{"compound": "α-quartz SiO2(0001) with a silanol number of 9.7 OH/nm² (all geminal)", "system": "etch step (*O)SiF3 + HCl(g) + H2O(g) → *OH + H2O(g) + SiClF3(g) (HCl breaking the last Si-O back bond, with H2O as the proton's relay; once the site has reacted with 1 HF), cell area 1.44 nm²", "method": "r2SCAN+rVV10", "remark": "this method missed its lab check on barriers", "relative TS energy (separated reactants = 0) [eV]": 0.21, "reverse barrier from the adsorbed products [eV]": 0.86}
{"compound": "reaction Ru(EtCp)(dmpd)* → Ru(EtCp)* + dmpd* on Ru(0001) precovered with 5.0 H per nm²", "system": "1.59 nm² cell, dmpd: 2,4-dimethylpentadienyl", "method": "RPBE//rev-vdW-DF2", "remark": "the search may have missed a lower arrangement of the layer; DFT didn't follow the whole path; the reactant is unbound in this method, so this means little", "activation energy (Ea) relative to the adsorbed reactant state [eV]": 1.19}
{"compound": "InGaZnO4 (amorphous)", "system": "O atom (neighbours Ga at 1.85 Å (which has 3 O), Zn at 1.93 Å (4 O), In at 2.09 Å (6 O); 3.51 Å from the defect) at an O vacancy (charge +1; the missing O was bonded to 1 In, 1 Ga and 1 Zn; nearest metals Zn at 1.9 Å, Ga at 2.0 Å, In at 2.6 Å, Ga at 2.6 Å and In at 2.9 Å)", "method": "LAK on r2SCAN geometries", "remark": "not checked against measurements; a learned potential made the glass; it may ionize in a larger cell; this form is never the stable one in HSE06", "¹⁷O Fermi contact term [MHz]": -27.0, "smallest-magnitude principal value of the ¹⁷O hyperfine tensor [MHz]": -16.2, "principal value of A(¹⁷O) with the second-largest magnitude [MHz]": -16.7, "largest-magnitude principal component of the oxygen-17 hyperfine interaction [MHz]": -48.0}
{"compound": "amorphous HfO2 with 6.7 OH per nm²", "system": "Al atom (bonded to 3 C, and to O of the surface) of intact adsorbed AlEt3, coverage 0.84 per nm²", "method": "PBEsol ΔSCF on r2SCAN+rVV10 geometries", "remark": "its lab check passed, but had no case like this; one small patch, and a learned potential made the glass; its calibration, in a metal, may not carry over", "Al 2p3/2 binding energy (referenced to the vacuum level of the adsorbate-free surface, calibrated to one measured line) [eV]": 76.16}
{"compound": "surface step Mo(CH2CHCHCH2)* + O* → Mo(CH2CHCCH2)* + OH* on the (110) face of molybdenum", "method": "rev-vdW-DF2", "remark": "this method puts whole depositions too far uphill; a bond is so stretched that an adsorbate may be little more than its pieces", "energy change of the surface reaction, each species adsorbed on its own [eV]": 0.96}
{"compound": "4H-SiC:Sn (P63mc, 1.56% of C sites, [Sn] = 7.6×10²⁰ cm⁻³)", "system": "uncharged dopants in a regular array, each on a hexagonal site next to 4 silicon atoms, r2SCAN lattice as before doping, 3m symmetry at the dopant, SOC ignored", "method": "DFT (r2SCAN)", "remark": "not checked against measurements; another form is close in energy, and other methods may prefer it", "zone-folding-corrected conduction-band group velocity relative to the undoped band's, at the Fermi level that one electron per dopant would give": 0.98, "conduction-band unfolding weight at the nominal Fermi energy for one electron per impurity [%]": 96, "Sn-projected weight of the conduction band at the EF expected for one electron per dopant [%]": 2.9, "contribution of the replaced host atom to the conduction band before doping, at the Fermi level for one electron per dopant [%]": 0.3}
{"compound": "β-Si3N4(0001) surface with 6.0 OH and 6.0 NH groups per nm²", "system": "C atom (in C8H25HfN4; bonded to 3 H and N; C-N 1.48 Å; one of 2 alike) of reacted Hf(NMe2)4 (turned into C8H25HfN4 (with H from the slab, on O)), areal coverage of 0.67 per square nanometer", "method": "r2SCAN on r2SCAN+rVV10 geometries", "remark": "the surface is metastable, as it has a lower form; other products may be lower", "ground-state partial charge on C from Bader analysis [e]": 0.28, "Bader charge on C in the core-hole state, including the charge of the hole [e]": -0.80, "increase in the adsorbate's Bader electron population with the core hole (an overestimate of the charge transfer)": 0.07, "range of initial-state C 1s core-level shifts among like atoms (max − min) [eV]": 0.12}